{"formula": "vacuum-separated HfO2 (100) slab containing 8 cation planes and constructed from the tetragonal structure (space group P42/nmc)", "case": "each surface loses 1 O per 37 Å² cell and gains 2 Cl per O lost, hkl referred to a 3.6 × 3.6 × 5.2 Å cell", "xc": "LDA on r2SCAN+rVV10 geometries", "remark": "not checked against measurements", "E(parent bulk) − E(monoclinic P21/c bulk) [meV per cation]": 114.6}
{"formula": "vacuum-separated ZrO2 (112) slab containing 8 cation planes and constructed from the tetragonal structure (space group P42/nmc)", "case": "bare surfaces, 1 × 2 lateral supercell, indices for lattice parameters 3.6, 3.6 and 5.2 Å", "xc": "one-shot HSE06 on r2SCAN+rVV10 orbitals and geometries", "remark": "not checked against measurements", "E(parent bulk) − E(monoclinic P21/c bulk) [meV per cation]": 96.6}